Computed values

Calculations on a vacuum-separated HfO2 (010) slab containing 6 cation planes and constructed from the non-centrosymmetric orthorhombic structure (space group Pca2_1) (c as polar axis, peroxo groups on both surfaces from 1 additional O per 26 Å² on each) with r²SCAN+rVV10 (remark: not checked against measurements) yield an expansion (+) or contraction (−) of the 1–2 cation layer spacing relative to bulk (numbering starts at the outermost layer, both faces averaged) of 9.5 %, an expansion (+) or contraction (−) of the 2–3 cation layer spacing relative to bulk (numbering starts at the outermost layer, both faces averaged) of -0.4 % and an expansion (+) or contraction (−) of the 3–4 cation layer spacing relative to bulk (numbering starts at the outermost layer, both faces averaged) of 0.2 %.
Calculations on a free-standing (111) film of 5 cation layers cut from polar orthorhombic (Pca21) Hf0.5Zr0.5O2 (polar axis c, Hf and Zr in alternate planes, with 5 H2O taken up on each face per 45 Å² cell) with r²SCAN+rVV10 (remark: not checked against measurements) yield an interlayer relaxation between cation layers 1 and 2 relative to the bulk (numbered from the positive polar surface) of 0.8 %, an interlayer relaxation between cation layers 2 and 3 relative to the bulk (numbered from the positive polar surface) of 0.7 %, an interlayer relaxation between cation layers 3 and 4 relative to the bulk (numbered from the positive polar surface) of 0.6 % and an interlayer relaxation between cation layers 4 and 5 relative to the bulk (numbered from the positive polar surface) of 0.6 %.
Calculations on a vacuum-separated ZrO2 (101) slab containing 8 cation planes and constructed from the non-centrosymmetric orthorhombic structure (space group Pca2_1) (polar axis along c, 3 HCl adsorbed on each surface per 37 Å² cell) with r²SCAN+rVV10 (remark: not checked against measurements; it may have no barrier to the lower form; only metastable) yield an interlayer relaxation between cation layers 1 and 2 relative to the bulk (numbered from the positive polar surface) of 3.6 %, an interlayer relaxation between cation layers 2 and 3 relative to the bulk (numbered from the positive polar surface) of 15.8 %, an interlayer relaxation between cation layers 3 and 4 relative to the bulk (numbered from the positive polar surface) of -7.4 %, an interlayer relaxation between cation layers 4 and 5 relative to the bulk (numbered from the positive polar surface) of 3.0 %, an interlayer relaxation between cation layers 5 and 6 relative to the bulk (numbered from the positive polar surface) of 0.7 % and an interlayer relaxation between cation layers 6 and 7 relative to the bulk (numbered from the positive polar surface) of 1.3 %.